L12 Co$_{3}$V, Ge dopant on a vanadium site ($\mathrm{Ge_{V}}$), on 1 of 8 sublattice sites by GGA-PBEsol => energy of substitution 0.27 eV
SnAg$_{2}$Au$_{9}$ in No. 123, neutral antisite Sn on the Ag sublattice ($\mathrm{Sn_{Ag}}$), 24 atoms per supercell, pure elements as reference by r2SCAN meta-GGA (remark: doubtful) => formation energy 0.29 eV